| Compound | Symmetry | Case | Functional | Result |
|---|---|---|---|---|
| orthorhombic As2Cs2Ge | Ibam, #72 | neutral germanium vacancy, 30-atom cell | HISS | theoretical largest energy gap near the Fermi level 0.442 eV; theoretical gap between the highest occupied and lowest unoccupied levels 0.064 eV; total spin moment per cell 4 μ_B; largest atomic spin magnetic moment 0.486 μ_B |
| tetragonal Co2P2Y | P4/nmm, #129 | (100)-oriented surface, 7.7 Å film | SevenNet-0 (machine-learned potential) | surface energy per unit area 1.10 J m-2 |